r2SCAN+rVV10 gives Cs2CuCo(CN)6 in Fm-3m (no spin) a D_calc of 3.23 g cm⁻³ and a cohesive energy of 5.42 eV/atom.
r2SCAN+U gives K₄MgCr₂F₁₁ in P4₂/mmc an E_f of -3.17 eV/atom.